Simulation summary

crystal; method; remark; Em of the Cl interstitial/interstitialcy along [1-10] [eV]; Em of the Cl interstitial/interstitialcy along [11-1] [eV]
Cl GB diffusion in bcc Mo (along the Σ3(112)[1-10] STGB); DFT (PBEsol); the same calculation in r2SCAN missed its lab check; 1.13; 1.16